Computed values

Within r2SCAN+rVV10, tetragonal TiH₂(112) on orthorhombic GeSe(100) is found to have a shortest distance across of 2.13 Å and an interface dipole of -0.48 eV.

Within r2SCAN+rVV10, cubic Fe(100) on tetragonal ZnGa₂Se₄(100) is found to have a shortest distance across of 2.43 Å and an interface dipole of -1.68 eV.

P42/mnm MoO2(101) on P-4m2 CdZnTe2(100) [zincblende (110)] was studied in r2SCAN+rVV10, where its shortest distance across equals 2.35 Å and its interface dipole equals -0.91 eV.

Within r2SCAN+rVV10, trigonal PtSe₂(0001) on rhombohedral Al₂O₃(0001) is found to have a shortest distance across of 2.75 Å and an interface dipole of -0.42 eV.

cubic FeRh(100) on orthorhombic PtGeSe(010) was studied in r2SCAN+rVV10, where its shortest distance across equals 2.50 Å and its interface dipole equals -1.03 eV.

monoclinic TiO(201̄) on cubic CsPbBr₃(100) was studied in r2SCAN+rVV10, where its shortest distance across equals 2.53 Å and its interface dipole equals -1.39 eV.

Within r2SCAN+rVV10, tetragonal FeF₂(101) on orthorhombic Si₂N₂O(100) is found to have a shortest distance across of 1.64 Å.

Fm-3m Au(111) on Fm-3m PbSe(111) was studied in r2SCAN+rVV10, where its shortest distance across equals 2.86 Å and its interface dipole equals 1.07 eV.

hexagonal NdGa₂(101̄1) on orthorhombic Sr₂PdO₃(001) was studied in r2SCAN+rVV10, where its shortest distance across equals 2.33 Å and its interface dipole equals 1.60 eV.

cubic HfW₂(100) on tetragonal WO₃(001) was studied in r2SCAN+rVV10, where its shortest distance across equals 2.09 Å and its interface dipole equals -1.98 eV.

Within r2SCAN+rVV10, trigonal Sb₂Te(0001) on monoclinic Bi₂O₃(010) is found to have a shortest distance across of 2.10 Å and an interface dipole of 1.06 eV.

orthorhombic Pt₂Ge₃(100) on trigonal MgAl₂C₂(101̄1) was studied in r2SCAN+rVV10, where its shortest distance across equals 2.21 Å and its interface dipole equals 1.16 eV.

Within r2SCAN+rVV10, Pm-3n Mo3Ga(100) on P42/mmc PtS(101) is found to have a shortest distance across of 2.26 Å and an interface dipole of -1.21 eV.

cubic C(111) on tetragonal FeF₂(110) was studied in r2SCAN+rVV10, where its shortest distance across equals 1.45 Å.

orthorhombic Hf₃AlN(021) on chalcopyrite CuBS₂(101) was studied in r2SCAN+rVV10, where its shortest distance across equals 2.32 Å and its interface dipole equals 0.13 eV.

Within r2SCAN+rVV10, I4/mcm Fe2B(101) on Pmn21 Cu3PSe4(110) is found to have a shortest distance across of 2.07 Å and an interface dipole of -0.50 eV.

Fm-3m YSb(100) on R-3m NiBr2(0001) was studied in r2SCAN+rVV10, where its shortest distance across equals 3.84 Å and its interface dipole equals -0.83 eV.

Within r2SCAN+rVV10, hexagonal NbAu₂(101̄1) on monoclinic HfS₃(001) is found to have a shortest distance across of 2.39 Å and an interface dipole of -0.32 eV.

Within r2SCAN+rVV10, CsCl-type YAg(110) on cubic GaN(110) is found to have a shortest distance across of 2.24 Å and an interface dipole of -1.13 eV.

rhombohedral Ni₃C(101̄4) on cubic K₂SiF₆(110) was studied in r2SCAN+rVV10, where its shortest distance across equals 2.11 Å and its interface dipole equals 0.76 eV.

Within r2SCAN+rVV10, MgCu2-type YPt₂(100) on anticotunnite Cs₂S(100) is found to have a shortest distance across of 2.71 Å and an interface dipole of 3.55 eV.

Within r2SCAN+rVV10, rock-salt NbN(100) on h-YInO₃(101̄0) is found to have a shortest distance across of 1.80 Å and an interface dipole of -0.18 eV.

cubic TiC(100) on hexagonal Sc₂O₂S(0001) was studied in r2SCAN+rVV10, where its shortest distance across equals 2.00 Å and its interface dipole equals -0.10 eV.

Within r2SCAN+rVV10, CsCl-type ErMg(100) on trigonal La₂O₃(011̄1) is found to have a shortest distance across of 2.11 Å and an interface dipole of 1.62 eV.